DFT results

r²SCAN gives an O vacancy holding one H (charge 0; as H on metal; the missing O was bonded to 1 Ga and 2 Zn; nearest metals Zn at 1.8 Å, Ga at 1.9 Å, Zn at 2.0 Å, Zn at 2.7 Å and Zn at 3.3 Å) in glassy InGaZnO<sub>4</sub> (remark: not checked against measurements; a learned potential made the glass; it may ionize in a larger cell; this form is never the stable one in HSE06) a standard deviation of the whole ESR pattern from In, Ga and H hyperfine splittings of 98.7 mT, a standard deviation of the whole ESR pattern from In, Ga and H hyperfine splittings (without the nucleus that adds most) of 9.1 mT and a participation ratio of the spin (as a share of a cell of about 170 atoms) of 0.036.
r²SCAN predicts that an O vacancy with one H 2.8 Å away (charge 0; as H on metal; the missing O was bonded to 1 In, 1 Ga and 2 Zn; the metals nearest to the vacant site are Ga at 2.0 Å, In at 2.0 Å, Zn at 2.2 Å, Zn at 2.5 Å and In at 3.6 Å) in amorphous 3:2:1 indium-gallium-zinc oxide (remark: not checked against measurements; a learned potential made the glass; it may ionize in a larger cell; this form is never the stable one in HSE06) has a standard deviation of the whole ESR pattern from In, Ga and H hyperfine splittings of 212.1 mT, a standard deviation of the whole ESR pattern from In, Ga and H hyperfine splittings (without the nucleus that adds most) of 34.1 mT and a participation ratio of the spin (as a share of a cell of about 170 atoms) of 0.064.
LAK on r2SCAN geometries predicts that an O vacancy holding one H (charge 0; as H on metal; the missing O was bonded to 1 In and 2 Ga; nearest metals Ga at 1.8 Å, Ga at 2.2 Å, In at 2.2 Å, Ga at 2.9 Å and Ga at 3.3 Å) in indium gallium oxide (amorphous, 1 In per 5 Ga) (remark: not checked against measurements; a learned potential made the glass; it may ionize in a larger cell; this form is never the stable one in HSE06) has a standard deviation of the whole ESR pattern from In, Ga and H hyperfine splittings of 120.0 mT, a standard deviation of the whole ESR pattern from In, Ga and H hyperfine splittings (without the nucleus that adds most) of 21.0 mT and a participation ratio of the spin (as a share of a cell of about 180 atoms) of 0.027.
HSE06 on r2SCAN geometries gives an O vacancy with one H 4.3 Å away (charge 0; as H on metal; the missing O was bonded to 3 Ga; the metals nearest to the vacant site are Ga at 1.7 Å, Zn at 2.0 Å, In at 2.1 Å, Ga at 3.1 Å and Zn at 3.4 Å) in amorphous 1:4:1 indium-gallium-zinc oxide (remark: not checked against measurements; a learned potential made the glass; this form is never the stable one in HSE06) a standard deviation of the whole ESR pattern from In, Ga and H hyperfine splittings of 121.7 mT, a standard deviation of the whole ESR pattern from In, Ga and H hyperfine splittings (without the nucleus that adds most) of 71.2 mT and a participation ratio of the spin (as a share of a cell of about 170 atoms) of 0.038.
LAK on r2SCAN geometries gives an O vacancy with one H 3.0 Å away (charge 0; as H on metal; the missing O was bonded to 2 In, 1 Ga and 1 Zn; the metals nearest to the vacant site are In at 1.9 Å, In at 2.0 Å, In at 2.6 Å, In at 2.9 Å and In at 3.4 Å) in amorphous In-Ga-Zn oxide (In:Ga:Zn = 2:3:1) (remark: not checked against measurements; a learned potential made the glass; the structure isn't a minimum in HSE06; this form is never the stable one in HSE06) a standard deviation of the whole ESR pattern from In, Ga and H hyperfine splittings of 213.0 mT, a standard deviation of the whole ESR pattern from In, Ga and H hyperfine splittings (without the nucleus that adds most) of 91.7 mT and a participation ratio of the spin (as a share of a cell of about 170 atoms) of 0.052.
HSE06 on r2SCAN geometries gives an O vacancy holding one H (charge 0; as H on metal; the missing O was bonded to 1 Ga and 2 Zn; nearest metals Zn at 1.6 Å, Ga at 1.9 Å, Zn at 1.9 Å, Zn at 3.1 Å and Zn at 3.5 Å) in gallium zinc oxide (amorphous, 1 Ga per 5 Zn) (remark: not checked against measurements; a learned potential made the glass; it may ionize in a larger cell; this form is never the stable one in HSE06) a standard deviation of the whole ESR pattern from In, Ga and H hyperfine splittings of 86.6 mT, a standard deviation of the whole ESR pattern from In, Ga and H hyperfine splittings (without the nucleus that adds most) of 3.7 mT and a participation ratio of the spin (as a share of a cell of about 150 atoms) of 0.036.
LAK on r2SCAN geometries gives an O vacancy holding one H (charge 0; as H on metal; the missing O was bonded to 2 In and 2 Zn; nearest metals In at 1.9 Å, Zn at 2.2 Å, In at 2.3 Å, Zn at 2.3 Å and In at 3.3 Å) in amorphous 4:2:3 indium-gallium-zinc oxide (remark: not checked against measurements; a learned potential made the glass; this form is never the stable one in HSE06) a standard deviation of the whole ESR pattern from In, Ga and H hyperfine splittings of 381.3 mT, a standard deviation of the whole ESR pattern from In, Ga and H hyperfine splittings (without the nucleus that adds most) of 96.3 mT and a participation ratio of the spin (as a share of a cell of about 170 atoms) of 0.044.
LAK on r2SCAN geometries predicts that an O vacancy (charge +1; the missing O was bonded to 2 In and 1 Ga; nearest metals Ga at 1.8 Å, In at 2.1 Å, In at 2.3 Å, In at 3.2 Å and Ga at 3.3 Å) in amorphous In-Ga oxide (In:Ga = 2:1) (remark: not checked against measurements; a learned potential made the glass; the structure isn't a minimum in HSE06; it may ionize in a larger cell; this form is never the stable one in HSE06) has a standard deviation of the whole ESR pattern from In, Ga and H hyperfine splittings of 96.3 mT, a standard deviation of the whole ESR pattern from In, Ga and H hyperfine splittings (without the nucleus that adds most) of 70.6 mT and a participation ratio of the spin (as a share of a cell of about 180 atoms) of 0.061.